DFT results

Compound; Symmetry; Case; Method; Calculated energy gap between occupied and unoccupied states [eV]
YScCu2Te4; P2/m; lanthanum replacing yttrium, 1 in 4; DFT (PBEsol); 0.043
Pb3SnSe2Te2; R3m; neutral Te vacancy (next to 6 Pb), 32-atom cell; DFT (PBEsol); 0.047
Ba3Ti2S7; I4/mmm; tellurium replacing sulfur (site 3 of 3), 1 in 14; r2SCAN meta-GGA; 0.000
Hf2TiPd4As4; Pm; -; optB86b-vdW; 0.000